HISS gives a single N-for-O substitution in an amorphous InGaZnO$_{4}$ model obtained by cooling at 270 K ps⁻¹ (at an O position whose bonds measured 1.90 and 2.04 Å to Ga and 2.12 and 2.30 Å to In before the defect was created) (remark: a learned potential made the glass; not checked against measurements, and a related check on crystals missed; one site in one model) a (+1/-1) thermodynamic transition level below the conduction band edge of 0.89 eV and a (+1/-1) thermodynamic transition level above the valence band edge of 2.61 eV.

r2SCAN meta-GGA predicts that a water molecule taken up intact or as two OH groups by an amorphous oxide of indium, gallium and zinc in the atomic ratio 1:2:1 (charge 0, as two hydroxyls, with O bonded to Ga at 1.83 Å, In at 2.09 Å, and O bonded to In at 2.13 Å, In at 2.28 Å) (remark: a learned potential made the glass) has an ω$_{max}$ of the defect (harmonic, host fixed) of 3732 cm-1 and a mean Bader charge on those oxygen atoms of -1.27 e.

transition-state theory on rev-vdW-DF2//r²SCAN+rVV10 gives the reaction B2H6 → B2H5* + H* (opening one of the surface's Si-Si bonds) on Cl-terminated Si(100)-(2×1), one Cl per surface dimer atom (supercell area 1.18 nm², p$_{gas}$ = 10 Pa) (remark: this method missed its lab check on sticking probabilities; with estimated vibrations) a log10 of the first-order rate constant for reaction of the adsorbed species, in s⁻¹, at 250 °C of -11.2.

harmonic transition-state theory on optB88-vdW//rev-vdW-DF2 gives the reaction SiClOH* → OH* + SiCl* on Si-terminated tetragonal MoSi2(112) (remark: the same calculation in rev-vdW-DF2 missed its lab check on barriers; the surface itself rearranges) a log10(k$_{1}$/s⁻¹), forward step, T = 200 °C of 8.0, a log10(k$_{1}$/s⁻¹), forward step, T = 300 °C of 8.8, a log10(k$_{1}$/s⁻¹), forward step, T = 400 °C of 9.3 and a log10 of the backward rate constant in site⁻¹ s⁻¹ at 300 °C and unit coverages of 7.9.

harmonic transition-state theory on RPBE//rev-vdW-DF2 gives the fragmentation of surface-bound Ru(acac)(CO) into Ru(CO) and acac adsorbates on ruthenium (0001) (acac: acetylacetonate) (remark: DFT didn't follow the whole path) a log10(k$_{1}$/s⁻¹), forward step, T = 200 °C of -6.6, a log10(k$_{1}$/s⁻¹), forward step, T = 300 °C of -3.5, a log10(k$_{1}$/s⁻¹), forward step, T = 400 °C of -1.3 and a log10 of the backward rate constant in site⁻¹ s⁻¹ at 300 °C and unit coverages of 5.6.

r²SCAN+rVV10//rev-vdW-DF2 gives CH$_{3}$CH$_{2}$CH$_{2}$* dissociation to CH$_{3}$CH$_{2}$CH* + H* at the (111) surface of iridium (remark: not checked against measurements) a reaction energy E$_{rxn}$, non-interacting separate adsorbates of -0.32 eV.

ωB97M-V//ωB97X-D3(BJ) gives the gas-phase fragmentation CH$_{3}$CF$_{3}$⁺ → CF$_{3}$CH$_{2}$⁺ + H with rearrangement of the fragment ion (parent molecule: 1,1,1-trifluoroethane) (remark: not checked against measurements) a ΔE$_{diss}$(0 K) of 1.11 eV.

r²SCAN+rVV10 predicts that the reaction O-AlMe2* + H2O2 → O-AlMe(OMe)* + H2O (oxidant's insertion; following O-H* + AlMe3 → O-AlMe2* + CH4; the grafted Al is bonded to one O and one OH of the surface) on (0001)-oriented α-Al$_{2}$O$_{3}$ with a hydroxylated surface, 15.3 bridge-bonded OH per nm² (slab model with a 1.37 nm² lateral cell) has a formed Al-O bond length in the final state (FS) of 1.76 Å and a formed C-O bond length in the final state (FS) of 1.40 Å.

ωB97M-V//ωB97X-D3(BJ) predicts that the gas-phase ion-pair formation e⁻ + AsMe2(iPr) → AsMe2⁻ + iPr⁺ + e⁻ (remark: not checked against measurements) has a minimum energy thermochemically required for the reaction at 0 K of 9.12 eV.

DFT (PBEsol) gives LuB12 (Fm-3m) (r2SCAN structure) a product of bulk resistivity and electron mean free path, ρ₀λ, for constant mean free path of 18.4 ×10⁻¹⁶ Ω m².

harmonic transition-state theory on rev-vdW-DF2 predicts that the reaction Ti(C6H6)2* → Ti(cyclo[CCHCHCHCHCH])(C6H6)* + H* on Al-terminated Al3Ti(110) (remark: this method missed its lab check on barriers; the barrier may be too low, as DFT didn't follow the whole path) has a log10(k$_{1}$/s⁻¹), forward step, T = 200 °C of 6.1, a log10(k$_{1}$/s⁻¹), forward step, T = 300 °C of 7.2, a log10(k$_{1}$/s⁻¹), forward step, T = 400 °C of 7.9, a log10 of the backward rate constant in site⁻¹ s⁻¹ at 300 °C and unit coverages of 3.0 and a log10 γ at 300 °C, γ = reaction probability per gas-surface collision of -3.4.

r²SCAN+rVV10 on rescaled rev-vdW-DF2 geometries predicts that O adsorbed on Si-terminated NbSi$_{2}$(10$\bar{1}$2) (lowest-energy site at a coverage of 1.0 O/nm²) (remark: the same calculation in rev-vdW-DF2 missed its lab check on pure metals) has a ΔE_O = E(O*) − E(*) − [E(H$_{2}$O, gas) − E(H$_{2}$, gas)] of -1.60 eV.

HSE06 (relaxed in HSE06) predicts that H at an interstitial site in amorphous In-Zn oxide (In:Zn = 1:2 at. ratio) (156-atom cell, configuration 1) (remark: a learned potential made the glass; not checked against measurements; the RPA puts such levels lower in energy) has a (+1/-1) transition level below the conduction band minimum (most stable site for each charge state, hydride only for charge -1) of -1.02 eV and a thermodynamic (+1/-1) level measured downwards from the conduction band minimum, with the site optimized separately for each charge state of -0.85 eV.

r²SCAN on HSE06 geometries gives an Au interstitial in alpha-quartz SiO$_{2}$ (charge 0, spin 1/2, about C1 symmetry, nucleus: O with 2 Si at 1.63 to 1.64 Å and 1 Au at 2.33 Å, 2.33 Å from the atom with the most spin) (remark: this charge is never the stable one; in a test radical the isotropic part was over 25% off the all-electron value) a ¹⁷O isotropic hyperfine coupling constant of -42.5 MHz and a ¹⁷O anisotropic HFCC A$_{aniso}$ (A∥ = A$_{iso}$ + 2A_aniso) of -6.47 MHz.

r2SCAN meta-GGA predicts that Ga-site B in wurtzite GaN (electrically neutral) has an on-site IFC of B (isotropic) of 15.8 eV/Å².

B2GP-PLYP-D3(BJ)//ωB97X-D3(BJ) gives the gas-phase dissociative electron attachment e⁻ + W(NtBu)(NMe2) → W(NtBu) + NMe2⁻ (remark: not checked against measurements; a ground state's spin is unsure; spin-contaminated) a minimum energy thermochemically required for the reaction at 0 K of 3.05 eV.